Computed values

1. CuPt2 in Pnma, #62, (100) facet, film thickness 7.6 Å: v2-sregTM mean density of states in a window of roughly ±0.2 eV centred on EF 0.990 states/eV per atom
2. Ta2Ru in P4/mmm: HISS+SOC mean density of states in a window of roughly ±0.2 eV centred on EF 0.407 states/eV per atom
3. AlCoIrTi in P4mm, #99, (110) facet, film thickness 6.4 Å: SG4 mean density of states in a window of roughly ±0.2 eV centred on EF 0.645 states/eV per atom
4. Co3Ga4 in R-3m, (0001) surface, 19.2 Å film: DFT-PBEsol mean density of states in a window of roughly ±0.2 eV centred on EF 0.691 states/eV per atom
5. PdFeOTe in P4/nmm: DFT-PBEsol mean density of states in a window of roughly ±0.2 eV centred on EF 0.726 states/eV per atom, spin polarization around the Fermi energy -35.17 %, G_VRH 34.96 GPa, Hill Young's modulus EH 95.03 GPa, C11 248.1 GPa, C12 159.8 GPa
6. AsIn2P in P4/mmm, #123, (110) facet, film thickness 5.6 Å: DFT-PBEsol (remark: doubtful) mean density of states in a window of roughly ±0.2 eV centred on EF 0.562 states/eV per atom
7. Mg3Tb in Fm-3m: DFT-PBEsol (remark: doubtful) mean density of states in a window of roughly ±0.2 eV centred on EF 2.090 states/eV per atom, mean Fermi velocity ⟨vF⟩ 1.289 10⁵ m/s, spin polarization around the Fermi energy -79.00 %
8. GeInLa3 in Fmmm, #69: DFT-PBEsol mean density of states in a window of roughly ±0.2 eV centred on EF 0.783 states/eV per atom
9. Fe5Mn3 in R-3m, #166: DFT-PBEsol (remark: not the ground state; doubtful) mean density of states in a window of roughly ±0.2 eV centred on EF 1.602 states/eV per atom
10. YMn2Si in R3m, (11-20) surface, 9.6 Å film: DFT-PBEsol (remark: doubtful) mean density of states in a window of roughly ±0.2 eV centred on EF 0.844 states/eV per atom, spin polarization around the Fermi energy 12.46 %, maximum site-projected spin moment 2.144 μB
11. NbS5TeW2 in Cm, #8, two-dimensional crystal, layer number N = 1: r²SCAN+D3(BJ) mean density of states in a window of roughly ±0.2 eV centred on EF 0.331 states/eV per atom
12. Y3Cu4Zn2 in C2/m, (010) surface, 6.4 Å film: DFT-PBEsol mean density of states in a window of roughly ±0.2 eV centred on EF 0.704 states/eV per atom
13. La2Mg in P4/mmm, #123, (110) facet, film thickness 10.6 Å: DFT-HSE06 mean density of states in a window of roughly ±0.2 eV centred on EF 1.037 states/eV per atom
14. AlNiPdTi in F-43m, #216, (110) facet, film thickness 12.8 Å: DFT-HSE06 mean density of states in a window of roughly ±0.2 eV centred on EF 0.493 states/eV per atom
15. Y4AgAl3, (110) film, about 10 Å thick, with Ga for the outermost Al: HISS mean density of states in a window of roughly ±0.2 eV centred on EF 0.500 states/eV per atom
16. Y2ZnIn in Fm-3m, (110) surface, 5.1 Å film: r²SCAN+SOC mean density of states in a window of roughly ±0.2 eV centred on EF 0.955 states/eV per atom
17. NbRh3 in Pm-3m, (311) surface, 5.8 Å film: DFT-HSE06 mean density of states in a window of roughly ±0.2 eV centred on EF 0.564 states/eV per atom
18. Al5Ir4Ti in P4/mmm, #123, (110) facet, film thickness 6.2 Å: DFT-HSE06 mean density of states in a window of roughly ±0.2 eV centred on EF 0.475 states/eV per atom
19. AgIr2Mg3 in P4/mmm, #123, (110) facet, film thickness 9.0 Å: DFT-PBEsol mean density of states in a window of roughly ±0.2 eV centred on EF 0.542 states/eV per atom
20. MoSc2Si2 in P4/mbm, #127, (100) facet, film thickness 13.3 Å: DFT-r2SCAN mean density of states in a window of roughly ±0.2 eV centred on EF 0.678 states/eV per atom
21. LaRu2Sb2, slab model of the (101) surface, ≈8-Å-thick layer with the outermost Sb substituted by As, indices in the ordered crystal's lattice basis: DFT-PBEsol mean density of states in a window of roughly ±0.2 eV centred on EF 0.900 states/eV per atom, spin polarization around the Fermi energy -6.71 %, maximum site-projected spin moment 0.299 μB
22. AlCu, slab model of the (010) surface, ≈8-Å-thick layer with the outermost Al substituted by In, indices in the ordered crystal's lattice basis: HISS mean density of states in a window of roughly ±0.2 eV centred on EF 0.307 states/eV per atom
23. AgAl6CuNi2 in P3m1, #156: vdW-DF-cx mean density of states in a window of roughly ±0.2 eV centred on EF 0.201 states/eV per atom
24. Ca3Mg4 in P63/m, (0001) surface, 13.6 Å film: DFT-r2SCAN mean density of states in a window of roughly ±0.2 eV centred on EF 0.774 states/eV per atom
25. CuTi2W in P4/mmm, #123: LDA (VWN) mean density of states in a window of roughly ±0.2 eV centred on EF 0.981 states/eV per atom, mean Fermi velocity ⟨vF⟩ 3.270 10⁵ m/s
26. Ge2MnZr in P4/nmm, #129, (100) facet, film thickness 11.2 Å: DFT-PBEsol mean density of states in a window of roughly ±0.2 eV centred on EF 0.557 states/eV per atom, maximum site-projected spin moment 2.713 μB
27. Co5FeGa6 in Immm, #71, (001) facet, film thickness 6.0 Å: DFT-r2SCAN mean density of states in a window of roughly ±0.2 eV centred on EF 0.608 states/eV per atom, maximum site-projected spin moment 2.908 μB
28. HfZn3Zr2 in P4/mmm, #123: DFT-PBEsol mean density of states in a window of roughly ±0.2 eV centred on EF 0.243 states/eV per atom, G_VRH 52.30 GPa, Hill Young's modulus EH 137.2 GPa, C11 157.3 GPa, C12 103.0 GPa, C13 104.2 GPa
29. Al4PdSi in R-3m, #166, (11-20) facet, film thickness 8.5 Å: DFT-PBEsol (remark: doubtful) mean density of states in a window of roughly ±0.2 eV centred on EF 0.376 states/eV per atom
30. AgAu2RhSc4 in R-3m, #166, (10-10) facet, film thickness 4.1 Å: DFT-r2SCAN (remark: doubtful) mean density of states in a window of roughly ±0.2 eV centred on EF 1.090 states/eV per atom
31. hexagonal close-packed nickel, (11-20) facet, film thickness 4.9 Å: DFT-PBEsol (remark: doubtful) mean density of states in a window of roughly ±0.2 eV centred on EF 1.985 states/eV per atom
32. Ag3Au2Zn6 in C2/m, #12, (100) facet, film thickness 12.5 Å: DFT-HSE06 mean density of states in a window of roughly ±0.2 eV centred on EF 0.344 states/eV per atom